[GGA-PBE] BiSbO3 in R3m, rhombohedral: enthalpy of formation = -1.21 eV atom⁻¹
[r²SCAN] Fe2B7 in C2/m, monoclinic: ρ_calc = 4.75 g/cm^3, energy relative to the most stable decomposition products = 21 meV atom⁻¹, E_coh = 5.95 eV atom⁻¹, total DOS at the Fermi energy = 0.15 per eV per atom
[r²SCAN] Li2CuO3 in P3112: enthalpy of formation = -1.29 eV atom⁻¹
[GGA-PBE] TlTaF6 in R-3m, rhombohedral: V/N = 18.9 Å³/atom
[r²SCAN+D4] (PCl3)(P4O10) in R3: enthalpy of formation = -1.79 eV atom⁻¹
[r²SCAN] TlLuF6 in R-3, rhombohedral: V/N = 16.9 Å³/atom
[HSE] Rb2MgCrF6 in I4/mmm, tetragonal: HSE06 band gap reduction on ferromagnetic spin alignment = 0.14 eV, HSE06 band gap Eg for ferromagnetic ordering = 4.44 eV
[HSE] RbAu2NbTe4 in P2, no spin: calculated energy gap = 0.29 eV
[HSE] Be3PN in Imma, orthorhombic: calculated direct gap Eg^dir = 1.06 eV
[GGA-PBE] Hf4Al3 in P6/mmm, hexagonal: net magnetic moment μ = 0.00 μB/atom
[r²SCAN+rVV10] NaBO2 in P2_1, monoclinic: B0 = 69 GPa
[r²SCAN] CsNa2TaSe4 in I-42m, tetragonal: enthalpy of formation = -1.25 eV atom⁻¹
[GGA-PBE] LaBeSi in P-6m2, hexagonal: V/N = 20.2 Å³/atom
[r²SCAN] MnCN2 in Pnnm, orthorhombic: ρ_calc = 3.60 g/cm^3, E_coh = 5.36 eV atom⁻¹
[r²SCAN] TaCuAlH in P4/nmm, tetragonal: shear modulus G = 50 GPa, elastic modulus = 136 GPa
[r²SCAN+U] NiRhF7 in P-1, triclinic: enthalpy of formation = -1.79 eV atom⁻¹